Task: estimate the GGA-PBEsol result for a (11-20) slab of rhombohedral BiSb [R3m] (d_slab = 13.3 Å).
Answer: surface energy 0.43 J/m2

Task: estimate the GGA-PBE result for a (010) slab of monoclinic In₂GaAlN₄ [Cm] (d_slab = 5.0 Å).
Answer: surface energy 1.50 J/m2

Task: estimate the GGA-PBE result for a (001) slab of monoclinic W₂Mo₅ [C2/m] (d_slab = 15.5 Å) (remark: doubtful: it includes the strain energy of another functional's geometry).
Answer: surface energy 3.33 J/m2

Q: What does GGA-PBEsol give for a (11-20) slab of trigonal InGaPSb [P3m1] (d_slab = 6.3 Å)?
A: The surface energy is 0.35 J/m2.

Task: estimate the SevenNet-l3i5 (machine-learned potential) result for a (100) slab of tetragonal GdCuAl₃ [I4mm] (d_slab = 4.1 Å).
Answer: surface energy 1.24 J/m2

Q: What does WC give for the (100) surface of HfTiO4 [C2/m] (12.1 Å film) (remark: doubtful: it includes the strain energy of another functional's geometry)?
A: The surface energy is 0.88 J/m2.

Task: estimate the r²SCAN result for the (11-20) surface of GaAlSbAs [R3m] (8.3 Å film).
Answer: surface energy 0.63 J/m2

Q: What does PET-OMat-S (machine-learned potential) give for the (001) surface of TiAu2 [I4/mmm] (16.9 Å film)?
A: The surface energy is 1.57 J/m2.